Calculated properties

ωB97X-D3(BJ) predicts that the post-reactive complex for HfI$_{4}$ + Si$_{2}$H$_{6}$ → HfHI$_{3}$ + SiH$_{3}$SiH$_{2}$I (ligand exchange, gas phase) (multiplicity: singlet) has a r(Si–I) for the bond made in the reaction of 2.43 Å and a Mayer bond order of the new Si–I bond made by the reaction of 1.15.
ωB97M-V/SMD//B3LYP-D4 predicts that the third transition state of the Si-Ge bond rupture mechanism in the wet etching of SiGe by aqueous HF$_{2}$⁻ (cluster model SiF$_{3}$-GeH$_{3}$) (3 further explicit waters, etchant at 1 mol/L, associative path; at this point: Si-Ge breaks) has a Si–Ge(leaving group) Wiberg bond index of 0.14, an IAO atomic charge at the Si centre of 2.04 e and an IAO charge on the leaving Ge of -0.36 e.
r2SCAN on r2SCAN+rVV10 geometries gives a surface O atom (bonded to 3 Al; 3.2 Å below the adsorbate-free surface's top heavy atom) beside reacted H2O (split into OH (on Al) and H (on O)) on bare amorphous Al2O3 (coverage 0.90 per nm²) (remark: one small patch, and a learned potential made the glass; other products may be lower) an initial-state Bader charge of O (no core hole) of -1.68 e and an O Bader charge (core-hole state, incl. hole charge) of -0.97 e.
DFT (r2SCAN) predicts that Al,Ce-codoped polar orthorhombic (Pca2_1) Hf$_{0.5}$Zr$_{0.5}$O$_{2}$ with Al on 6.25% and Ce on 3.12% of the cation sites and compensating vacancies on 1.56% of the O sites (zero external stress, one special quasi-random Zr$_{15}$Hf$_{14}$Al$_{2}$CeO$_{63}$ cell, domain-wall-free switching with interchange of the spacer and polar layers) (remark: not checked against measurements) has a ferroelectric switching energy barrier of 42.1 meV per formula unit, an energy offset of the reversed-polarization state from the starting state, without dopant migration of 16.1 meV per formula unit and a ½ΔP on switching, c-axis component of 44.4 μC/cm2.
DFT (r2SCAN) predicts that a regular In-O bond near the interface of amorphous SiO2 on amorphous InGaZnO4 (model 2) (0.2 Å into the amorphous SiO2 from interface 2, total charge 0, reaction: In-O + H2O → In-OH + H-O) (remark: one path at one site in one model; the bonds that change differ from those named; not checked against measurements) has an E$_{TS}$ − E(site⁰) − E(H$_{2}$O, gas) of 0.76 eV and a FS energy referenced to the separated reactants, neutral site and gas-phase H$_{2}$O of 0.24 eV.
PBE0-D3(BJ) predicts that the gas-phase reaction BH2Br → BBr + H2 (remark: the same calculation in ωB97M-V missed its lab check on main-group barriers) has a single-step activation enthalpy at 298 K of 367.6 kJ/mol and a ΔS‡(298 K, 1 bar), single step of 8 J/(mol K).
harmonic transition-state theory on optB88-vdW//rev-vdW-DF2 gives the reaction TiI* → Ti* + I* on Si-terminated C54-TiSi2(111) precovered with 8.8 Si per nm² (1.36 nm² cell) (remark: the same calculation in rev-vdW-DF2 missed its lab check on clean surfaces' barriers; no saddle was found on the path) a log10 of the forward rate constant in s⁻¹ at 200 °C of 3.2, a log10 of the forward rate constant in s⁻¹ at 300 °C of 5.0, a log10 of the forward rate constant in s⁻¹ at 400 °C of 6.2 and a log10 of the site-normalized backward rate constant in s⁻¹ at unit coverages, 300 °C of 12.1.
r2SCAN+rVV10 gives the reaction CH3S* → CH3* + S* at a full inhibitor layer of methanethiol (bound by MeSH → CH3S* + ½ H2; 8.1 per nm²) on bare W(110) (1.48 nm² cell) (remark: this method missed its lab check on layers' densities and losses; other bonds change too; the products may lie far above their lowest places) a ΔE$_{r}$ (products adsorbed on the surface) of 0.14 eV.
HSE06 on r2SCAN geometries predicts that an In atom (bonded to 6 O; 3.57 Å from the defect) at interstitial H (charge -1; as H on metal; nearest metals In at 1.8 Å, Zn at 2.3 Å, In at 2.8 Å, Zn at 3.0 Å and Zn at 3.1 Å) in amorphous InGaZnO_x (In/Ga/Zn molar ratio 4/2/3) (remark: such values missed their lab check, which had only other elements; a learned potential made the glass; usually not the lowest form at this charge) has a ¹¹⁵In quadrupolar coupling constant C_Q of -101 MHz.
r2SCAN+rVV10 predicts that Ge-substituted GaN in the zinc blende structure, 18.8% of cation sites, charge-balanced by empty cation sites (6.25% of cation sites) (fully relaxed, single Ga$_{36}$Ge$_{9}$N$_{48}$ SQS) has an effective coordination number of Ga of 3.9, a d$_{mean}$(Ga), bond length of 1.938 Å, an effective coordination number of Ge of 3.8, a d$_{mean}$(Ge), bond length of 1.862 Å, an effective coordination number of N of 3.7 and a d$_{mean}$(N), bond length of 1.921 Å.
DFT (r2SCAN) gives a Ga atom (bonded to 4 O at 1.78 to 1.91 Å) in amorphous InGaZnO_x (In/Ga/Zn molar ratio 2/1/1) (defect-free, melt-quenched sample 7) (remark: such values missed their lab check; a learned potential made the glass; the sign means little, as η is near 1) a C_Q (e²qQ/h) of ⁷¹Ga of 17.3 MHz and an electric field gradient asymmetry parameter of 1.
r2SCAN+rVV10 predicts that an anatase cell of 8 TiO$_{2}$ units with aluminum replacing 2 of the titanium atoms and 2 Li in the interstices (lowest-energy config. found, stress = 0, SG P$\bar{4}$m2) (remark: not checked against measurements) has an O contribution to the valence band maximum of 0.98 and a relative contribution of Ti orbitals to the CB edge of 0.98.
DFT-PBEsol predicts that the band of the scissor of OH2 bonded to Ga (the higher in wavenumber of 2 such; one mode per cell) on GaN(0001), with OH on three in four of the top Ga atoms and H2O on the rest (1.0 nm² cell) (remark: not checked against measurements; the slab has an unscreened polarization field; rough, from few k-points) has an infrared intensity per cell, sum of the two in-plane polarizations of 29 km/mol.
DFT-PBEsol gives the Σ3 (111)[1$\bar{1}$0] symmetric tilt CSL boundary in CsCl-type NiAl with Al substituted by W (one solute per 0.57 nm² of boundary area) (remark: not checked against measurements) a change in ideal work of separation per segregant atom, Rice-Wang thermodynamic model, segregant at its most favourable site on either fracture surface (negative if embrittling) of 0.08 eV.
hybrid DFT (HSE06) gives interstitial C near the interfaces of SiO$_{2}$ on 4H-SiC(0001) and (000-1) (6.8 Å deep in the 4H-SiC from interface 1, Si face (0001) in contact with SiO$_{2}$, bonds to 1 C + 2 Si in charge state +2, to 1 C + 3 Si in charge state -2) (remark: one site in one model; a lower state of another sort isn't counted; this method missed its lab check) a Franck–Condon level for +2 → +1 above the valence band top of 4H-SiC of 1.55 eV, an E(q = +1, geometry of q = +2) − E(q = +1, relaxed geometry) of 0.59 eV, a Franck–Condon level for +1 → +2 above the valence band top of 4H-SiC of 0.40 eV, an E(q = +2, geometry of q = +1) − E(q = +2, relaxed geometry) of 0.56 eV and a mass-weighted atomic displacement on charge capture or emission, ΔQ (+2/+1) of 1.4 amu^½ Å.
r2SCAN+rVV10 predicts that Gd,Ti-codoped polar orthorhombic (Pca2_1) HfO$_{2}$ with Gd on 12.5% and Ti on 6.25% of the cation sites and compensating vacancies on 3.12% of the O sites (stress-free, single Hf$_{26}$Gd$_{4}$Ti$_{2}$O$_{62}$ special quasirandom structure, collective polarization reversal through the Pbcm intermediate with oxygen crossing the cation planes) (remark: not checked against measurements; the polar phase is strongly distorted) has a ferroelectric switching energy barrier of 155.2 meV per formula unit, an energy offset of the reversed-polarization state from the starting state, without dopant migration of 43.8 meV per formula unit and a ½ΔP on switching, c-axis component of 70.1 μC/cm2.
r2SCAN + a Boltzmann size-effect model predicts that the platinum silver silicide Pt$_{5}$AgSi (P4/mmm) (single-crystalline, (100) top surface, in-plane current with I ⟂ [010], specularity parameter p = 0 at all surfaces) (remark: not checked against measurements; its bulk resistivity comes from a calculation that missed its lab check) has a thin-film resistivity at 295 K and 5 nm thickness of 22.4 μΩ·cm, a thin-film resistivity at 295 K and 10 nm thickness of 18.9 μΩ·cm and a thin-film resistivity at 295 K and 20 nm thickness of 17.0 μΩ·cm.
transition-state theory on HSE06-D3(BJ)//r2SCAN+rVV10 with a CCSD(T) cluster correction gives the etch step (*Ge)(*GeH)(*Si)Si(OH) + HCl(g) → (*Ge)(*GeH)(*Si)SiCl + H2O(g) (HCl replacing OH) on Si$_{0.5}$Ge$_{0.5}$(100) fully covered by OH–Si–Ge–H dimers, with the adsorbates on alternating sides of the row (silicon atom with starting bonds of 1.66 Å to oxygen, 2.36 Å to silicon and 2.40 and 2.47 Å to germanium, losing the 1.66 Å bond, 1.22 nm² simulation cell) (remark: r2SCAN+rVV10 missed its lab check on barriers; one random arrangement of the alloy) a log base 10 of the number of barrier crossings per second per open site from the gas at 25 °C and 1 Torr of -9.0, a log base 10 of the number of barrier crossings per second per open site from the gas at 250 °C and 1 Torr of -4.3, a log base 10 of the number of barrier crossings per second per open site from the gas at 600 °C and 1 Torr of -1.7, a log10 of the forward rate constant (s⁻¹) at 25 °C, starting from the adsorbed reactant of -5.2, a log10 of the forward rate constant (s⁻¹) at 250 °C, starting from the adsorbed reactant of 2.2 and a log10 of the forward rate constant (s⁻¹) at 600 °C, starting from the adsorbed reactant of 6.1.
r2SCAN on r2SCAN+rVV10 geometries predicts that a Pca2_1 HfO$_{2}$ (010) slab in vacuum (6 cation layers) (polar axis ∥ c, double-sided NH$_{3}$ adsorption at 1 per 26 Å² per face) (remark: not checked against measurements) has a specific surface energy (mean of both faces, relative to the crystal and free NH3 at 0 K) of 1.19 J/m², an energy measured from the monoclinic (P21/c) bulk and a reservoir of free NH$_{3}$ at 0 K of 387.4 meV per cation, an E(parent bulk) − E(monoclinic P21/c bulk) of 61.7 meV per cation and an adsorption energy per NH$_{3}$ relative to the bare film (negative if favorable) of -1.463 eV.
hybrid DFT (HSE06) gives an O vacancy near the interface of orthorhombic Hf$_{0.5}$Zr$_{0.5}$O$_{2}$(100) on amorphous SiO$_{2}$ (interface 2, depth 2.1 Å into a-SiO$_{2}$, 2 silicon neighbors) (remark: one site in one model) a M$_{tot}$ (spin) for charge state 0 of 0.00 μ_B and a shortest Si–Si internuclear distance across the vacancy with defect charge q = 0 of 2.41 Å.
harmonic transition-state theory on optB88-vdW//rev-vdW-DF2 gives the reaction H2* → 2 H* on Ir(111) precovered with 2.5 (MeCp) per nm² (lateral cell area: 1.61 nm²) (remark: the same calculation in rev-vdW-DF2 missed its lab check on clean surfaces' barriers; the saddle is mainly another motion than the bond's breaking) a log10 of the forward rate constant in s⁻¹ at 200 °C of 6.4, a log10 of the forward rate constant in s⁻¹ at 300 °C of 7.2, a log10 of the forward rate constant in s⁻¹ at 400 °C of 7.7, a log10 of the site-normalized backward rate constant in s⁻¹ at unit coverages, 300 °C of 4.3 and a base-10 logarithm of the reaction probability per incident gas molecule at 300 °C, if not blocked by the layer of -4.4.
HSE06 on r2SCAN+rVV10 geometries gives rock salt-type GaN:Zn,Si (8.33% Zn, 8.33% Si, relative to all cations) (fully relaxed, single Ga$_{40}$Zn$_{4}$Si$_{4}$N$_{48}$ SQS) (remark: not checked against measurements) a VBM relative to wurtzite, aligned at the anions of -0.04 eV and a ΔE$_{c}$ relative to wurtzite (anion-aligned) of -0.98 eV.
CCSD(T)//ωB97X-D3(BJ) gives gaseous TeCl(SMe) (name: chloro(methanethiolato)tellurium) (remark: not checked against measurements) a vertical IP of 8.56 eV, an IP_ad of 8.33 eV, a vertical electron affinity EA_v of 0.51 eV, an adiabatic electron affinity EA_ad of 1.80 eV and a VDE of the anion of 3.18 eV.
hybrid DFT (HSE06) gives migration of the La interstitial in c-silicon (path: the lowest for long-range travel, charge +3) (remark: a change of spin could lower the barrier) a migration energy barrier of 1.00 eV.